[r2SCAN meta-GGA] oxygen-vacancy–hydrogen complex near the amorphous HfO2/amorphous SiO2 interface (model no. 2), 0.3 angstroms inside the HfO2 (amorphous) from interface 1 (remark: one site in one model; the passivant doesn't stay bonded at the defect; an unsure charge correction; the same calculation in HSE06 missed its lab check): thermodynamic transition level ε(+3/+1) relative to the valence band maximum of amorphous HfO2 = 1.80 eV
[TASK] O interstitial near the amorphous HfO2/amorphous Al2O3 interface, 5.5 Å from interface 1 in a-Al2O3, coordinated by 1 Al and 1 O in the +1 charge state and by 3 Al in the -2 charge state (remark: one site in one model; a metastable level in HSE06; the glass itself may hold the carrier; the same calculation in HSE06 missed its lab check): thermodynamic transition level ε(0/-1) relative to the valence band maximum of amorphous HfO2 = 0.72 eV